DFT results

Zr2TiGeO8 (Cm) / PBE0 / theoretical band gap 5.49 eV
TiTaSi4 (F222), under an applied pressure of 12 GPa / DFT (PBE) / lattice constant a 4.711 Å / lattice constant b 8.106 Å / lattice constant c 8.492 Å / density 6.988 g/cm³ / mean distance to the nearest neighbour 2.505 Å / shortest distance from Ti to its first shell of neighbours 2.531 Å